Simulation summary

DFT-r2SCAN gives ZrMn$_{2}$BC (Cmcm) an elastic constant (C11) of 329 GPa, an elastic constant (C12) of 141 GPa, an elastic constant (C13) of 122 GPa, an elastic constant (C22) of 312 GPa, an elastic constant (C23) of 70.4 GPa and an elastic constant (C33) of 418 GPa. r2SCAN+rVV10 gives intermetallic Sr$_{5}$CaBi$_{4}$ (C2/m) a formation energy of -1.02 eV/atom.